Relaxed structures from a DFT study of C on N's site in BN (F-43m)

They can include metastable forms, forms that only their symmetry keeps from distorting, and reference structures, such as a clean host or a free molecule. Many lattices were held, and may come from another functional. Learned potentials proposed many of the starting structures, and made any amorphous part.

A supercell with the defect (48 B, 1 C and 47 N atoms, charge +1), relaxed in r2SCAN:
96
Lattice="7.2196 -3.6098 3.6098 7.2196 -1.8049 -5.4147 0 9.0245 -1.8049" pbc="T T T"
B 7.218 -1.801 -5.413
B 7.226 1.817 -5.428
B 9.027 3.61 -5.428
B 7.219 5.423 -5.428
B 5.417 7.214 -5.412
N 8.122 -0.9 -4.511
N 6.32 0.913 -4.5
N 9.925 0.902 -4.506
N 8.134 2.71 -4.529
N 11.729 2.71 -4.508
N 6.322 4.527 -4.532
N 9.926 4.513 -4.514
N 4.514 6.318 -4.513
B 5.285 1.665 -3.751
B 7.219 3.613 -3.674
B 9.024 -1.806 -3.615
B 7.227 -0.013 -3.596
B 10.832 0.002 -3.611
B 9.022 1.802 -3.608
B 12.633 1.808 -3.611
B 3.605 3.618 -3.593
B 10.821 3.602 -3.615
B 5.415 5.417 -3.609
B 9.019 5.413 -3.631
B 3.614 7.218 -3.608
N 8.125 -2.707 -2.71
N 11.732 -2.71 -2.706
N 6.32 -0.906 -2.705
N 9.936 -0.908 -2.704
N 13.539 -0.901 -2.711
N 4.538 0.925 -2.698
N 8.136 0.883 -2.701
N 11.733 0.901 -2.706
N 2.71 2.708 -2.703
N 9.925 2.706 -2.705
N 13.538 2.713 -2.712
N 4.501 4.528 -2.703
N 8.129 4.52 -2.692
N 2.705 6.324 -2.71
N 6.32 6.316 -2.705
C 6.439 2.832 -2.579
B 12.619 -3.633 -1.829
B 7.223 -1.809 -1.8
B 10.808 -1.828 -1.834
B 5.429 -0.012 -1.795
B 9.032 -0.01 -1.8
B 12.647 0.01 -1.82
B 7.225 1.748 -1.795
B 3.603 1.822 -1.794
B 10.831 1.804 -1.803
B 1.804 3.614 -1.801
B 5.38 3.63 -1.784
B 9.025 3.605 -1.808
B 3.605 5.422 -1.804
B 7.216 5.423 -1.798
B 1.804 7.224 -1.807
N 11.732 -4.511 -0.902
N 9.929 -2.71 -0.9
N 4.515 -0.901 -0.904
N 8.127 -0.909 -0.898
N 11.754 -0.897 -0.882
N 2.711 0.906 -0.903
N 6.323 0.884 -0.885
N 9.932 0.898 -0.899
N 0.901 2.708 -0.899
N 4.5 2.713 -0.885
N 8.134 2.721 -0.89
N 2.709 4.515 -0.904
N 6.324 4.536 -0.879
N 9.934 4.519 -0.901
N 0.905 6.321 -0.908
N 4.51 6.321 -0.901
B 10.806 -3.637 -0.024
B 5.416 -1.805 0.002
B 9.021 -1.801 0.005
B 3.612 0.003 -0.001
B 7.222 -0.009 0.01
B 1.804 1.809 0.004
B 5.415 1.808 0.003
B 9.031 1.795 0.009
B 3.601 3.612 0.008
B 7.218 3.618 0.009
B 5.406 5.424 0.008
B 3.604 7.218 -0.011
N 8.125 -2.703 0.907
N 2.708 -0.9 0.9
N 6.318 -0.906 0.908
N 4.514 0.902 0.903
N 8.125 0.901 0.904
N 6.319 2.71 0.901
N 8.124 4.52 0.904
B 9.023 -3.603 1.808
B 7.218 -1.801 1.808
B 5.418 0.003 1.798
B 7.223 1.811 1.8
N 6.315 -2.702 2.712

A supercell with the defect (48 B, 1 C and 47 N atoms, charge +1), relaxed in HSE06:
96
Lattice="7.2196 -3.6098 3.6098 7.2196 -1.8049 -5.4147 0 9.0245 -1.8049" pbc="T T T"
B 7.218 -1.802 -5.413
B 7.226 1.819 -5.427
B 9.028 3.611 -5.427
B 7.22 5.423 -5.428
B 5.416 7.213 -5.413
N 8.121 -0.899 -4.511
N 6.317 0.913 -4.5
N 9.925 0.902 -4.506
N 8.134 2.71 -4.529
N 11.729 2.709 -4.509
N 6.322 4.526 -4.531
N 9.926 4.512 -4.515
N 4.514 6.317 -4.512
B 5.246 1.63 -3.784
B 7.232 3.625 -3.671
B 9.023 -1.806 -3.615
B 7.227 -0.013 -3.595
B 10.832 0.001 -3.611
B 9.023 1.802 -3.608
B 12.633 1.807 -3.611
B 3.604 3.617 -3.591
B 10.821 3.602 -3.615
B 5.416 5.417 -3.609
B 9.021 5.415 -3.628
B 3.614 7.218 -3.608
N 8.124 -2.707 -2.711
N 11.731 -2.711 -2.709
N 6.32 -0.906 -2.705
N 9.934 -0.907 -2.705
N 13.539 -0.901 -2.711
N 4.534 0.922 -2.702
N 8.136 0.883 -2.701
N 11.734 0.9 -2.706
N 2.709 2.708 -2.704
N 9.925 2.706 -2.705
N 13.537 2.713 -2.712
N 4.501 4.527 -2.703
N 8.131 4.521 -2.693
N 11.73 4.51 -2.709
N 2.707 6.323 -2.709
N 6.32 6.316 -2.706
C 6.47 2.861 -2.552
B 12.617 -3.636 -1.832
B 7.223 -1.809 -1.801
B 10.805 -1.828 -1.836
B 5.43 -0.013 -1.795
B 9.032 -0.01 -1.8
B 12.649 0.009 -1.819
B 7.237 1.746 -1.784
B 3.601 1.823 -1.794
B 10.831 1.803 -1.803
B 1.803 3.614 -1.8
B 5.375 3.639 -1.775
B 9.029 3.607 -1.805
B 3.604 5.422 -1.804
B 7.218 5.426 -1.797
B 1.804 7.224 -1.807
N 9.927 -2.711 -0.903
N 4.515 -0.9 -0.905
N 8.127 -0.908 -0.899
N 11.752 -0.9 -0.883
N 2.711 0.906 -0.904
N 6.323 0.885 -0.887
N 9.933 0.897 -0.899
N 0.9 2.709 -0.898
N 4.5 2.713 -0.887
N 8.135 2.72 -0.89
N 2.709 4.515 -0.904
N 6.325 4.535 -0.88
N 9.933 4.517 -0.901
N 0.905 6.321 -0.908
N 4.51 6.32 -0.902
B 10.803 -3.639 -0.023
B 5.415 -1.805 0.002
B 9.02 -1.802 0.005
B 3.611 0.003 -0.001
B 7.222 -0.009 0.01
B 1.804 1.809 0.004
B 5.415 1.807 0.003
B 9.033 1.796 0.01
B 3.601 3.612 0.008
B 7.22 3.619 0.012
B 5.405 5.424 0.008
B 3.603 7.218 -0.011
N 8.125 -2.703 0.907
N 2.708 -0.9 0.9
N 6.319 -0.906 0.908
N 4.515 0.903 0.903
N 8.125 0.901 0.904
N 6.319 2.71 0.901
N 8.124 4.52 0.904
B 9.023 -3.603 1.809
B 7.218 -1.801 1.808
B 5.417 0.003 1.798
B 7.223 1.81 1.8
N 6.315 -2.703 2.711

A supercell with the defect (48 B, 1 C and 47 N atoms, charge +1), relaxed in PBEsol:
96
Lattice="7.2196 -3.6098 3.6098 7.2196 -1.8049 -5.4147 0 9.0245 -1.8049" pbc="T T T"
N 6.317 6.314 -6.314
B 7.22 1.805 -5.412
B 9.036 3.611 -5.419
B 7.232 5.417 -5.416
B 5.415 7.22 -5.416
N 8.12 -0.902 -4.512
N 6.313 0.89 -4.527
N 9.923 0.903 -4.508
N 8.14 2.71 -4.526
N 11.731 2.707 -4.509
N 6.311 4.512 -4.513
N 9.931 4.513 -4.513
N 4.513 6.316 -4.512
B 9.023 -1.804 -3.614
B 7.211 -0.003 -3.615
B 10.829 0.002 -3.608
B 5.414 1.773 -3.609
B 9.035 1.809 -3.611
B 12.635 1.807 -3.607
B 3.621 3.603 -3.602
B 7.278 3.603 -3.604
B 10.835 3.612 -3.61
B 5.42 5.411 -3.605
B 9.035 5.421 -3.611
B 3.611 7.221 -3.61
C 6.255 2.757 -2.759
N 8.124 -2.708 -2.708
N 11.731 -2.707 -2.71
N 6.316 -0.902 -2.708
N 9.921 -0.896 -2.711
N 13.537 -0.901 -2.706
N 4.491 0.888 -2.711
N 8.112 0.915 -2.714
N 11.731 0.904 -2.707
N 9.929 2.707 -2.707
N 4.497 4.524 -2.717
N 8.141 4.523 -2.709
N 11.732 4.509 -2.708
N 2.704 6.317 -2.711
N 6.319 6.315 -2.707
B 12.636 -3.613 -1.809
B 7.216 -1.807 -1.807
B 10.83 -1.811 -1.805
B 5.408 -0.002 -1.812
B 9.038 -0.013 -1.794
B 12.639 -0.003 -1.8
B 3.612 1.804 -1.803
B 7.286 1.762 -1.754
B 10.838 1.807 -1.804
B 1.811 3.608 -1.799
B 5.416 3.606 -1.765
B 9.036 3.614 -1.807
B 3.613 5.414 -1.795
B 7.22 5.413 -1.804
B 1.804 7.224 -1.803
N 9.929 -2.704 -0.905
N 4.512 -0.903 -0.902
N 8.119 -0.897 -0.906
N 11.712 -0.892 -0.92
N 2.704 0.901 -0.901
N 6.302 0.92 -0.918
N 9.919 0.908 -0.907
N 0.903 2.709 -0.905
N 4.491 2.711 -0.885
N 8.115 2.712 -0.91
N 2.71 4.514 -0.906
N 6.315 4.524 -0.888
N 9.925 4.507 -0.901
N 0.904 6.317 -0.902
N 4.512 6.318 -0.902
B 10.824 -3.615 0
B 5.415 -1.805 -0.002
B 9.029 -1.808 0.002
B 0.003 0.003 -0.002
B 3.61 0.003 -0.001
B 7.232 -0.007 0.009
B 1.804 1.807 0.001
B 5.409 1.813 0.007
B 9.041 1.795 0.017
B 3.605 3.61 0.01
B 7.213 3.616 0.008
B 5.418 5.419 0.006
N 8.123 -2.706 0.902
N 2.706 -0.903 0.903
N 6.314 -0.898 0.899
N 9.925 -0.9 0.9
N 4.51 0.903 0.904
N 8.118 0.906 0.898
N 6.316 2.708 0.904
N 8.122 4.511 0.905
B 9.024 -3.608 1.804
B 3.612 -1.802 1.803
B 7.224 -1.804 1.805
B 5.414 0.003 1.807
B 7.217 1.808 1.81
N 6.316 -2.708 2.707

A supercell with the defect (48 B, 1 C and 47 N atoms, charge +1), relaxed in RPBE:
96
Lattice="7.2196 -3.6098 3.6098 7.2196 -1.8049 -5.4147 0 9.0245 -1.8049" pbc="T T T"
B 7.218 -1.801 -5.413
B 7.227 1.812 -5.431
B 9.028 3.61 -5.429
B 7.219 5.424 -5.43
B 5.417 7.216 -5.412
N 8.123 -0.902 -4.511
N 6.325 0.91 -4.503
N 9.924 0.903 -4.506
N 8.133 2.709 -4.529
N 11.729 2.712 -4.507
N 6.32 4.527 -4.533
N 9.927 4.514 -4.511
N 4.514 6.318 -4.513
B 5.332 1.707 -3.717
B 7.209 3.606 -3.68
B 9.026 -1.805 -3.614
B 7.227 -0.012 -3.599
B 10.831 0.002 -3.611
B 9.02 1.802 -3.608
B 12.633 1.809 -3.611
B 3.607 3.618 -3.596
B 10.822 3.604 -3.613
B 5.414 5.417 -3.609
B 9.018 5.412 -3.631
B 3.613 7.217 -3.609
N 8.125 -2.708 -2.709
N 11.734 -2.708 -2.703
N 6.321 -0.905 -2.704
N 9.936 -0.907 -2.703
N 13.538 -0.902 -2.711
N 4.54 0.926 -2.692
N 8.136 0.884 -2.701
N 11.732 0.902 -2.708
N 2.711 2.708 -2.704
N 9.925 2.708 -2.705
N 13.538 2.714 -2.712
N 4.501 4.529 -2.703
N 8.122 4.514 -2.692
N 2.704 6.324 -2.709
N 6.319 6.316 -2.706
C 6.403 2.798 -2.608
B 12.624 -3.626 -1.823
B 7.222 -1.808 -1.8
B 10.816 -1.823 -1.829
B 5.427 -0.011 -1.795
B 9.031 -0.009 -1.8
B 12.643 0.01 -1.822
B 7.218 1.749 -1.799
B 3.606 1.82 -1.795
B 10.83 1.805 -1.803
B 1.805 3.613 -1.802
B 5.384 3.625 -1.788
B 9.02 3.602 -1.81
B 3.606 5.422 -1.804
B 7.212 5.418 -1.8
B 1.804 7.224 -1.808
N 11.735 -4.508 -0.899
N 9.931 -2.709 -0.896
N 4.514 -0.902 -0.903
N 8.127 -0.908 -0.898
N 11.752 -0.894 -0.886
N 2.711 0.905 -0.903
N 6.323 0.883 -0.882
N 9.931 0.899 -0.9
N 0.903 2.707 -0.901
N 4.5 2.713 -0.882
N 8.132 2.719 -0.89
N 2.709 4.515 -0.904
N 6.322 4.534 -0.879
N 9.934 4.519 -0.9
N 0.904 6.321 -0.907
N 4.51 6.321 -0.9
B 10.814 -3.63 -0.022
B 5.416 -1.806 0.003
B 9.021 -1.802 0.005
B 3.612 0.003 -0.001
B 7.222 -0.01 0.011
B 1.804 1.808 0.003
B 5.415 1.808 0.003
B 9.03 1.795 0.007
B 3.601 3.613 0.009
B 7.216 3.615 0.005
B 5.407 5.424 0.009
B 3.606 7.22 -0.009
N 8.125 -2.705 0.906
N 2.708 -0.901 0.902
N 6.318 -0.907 0.908
N 4.513 0.901 0.904
N 8.125 0.9 0.905
N 6.318 2.71 0.902
N 8.124 4.518 0.903
B 9.022 -3.605 1.806
B 7.218 -1.803 1.808
B 5.418 0.003 1.798
B 7.223 1.81 1.799
N 6.317 -2.702 2.713
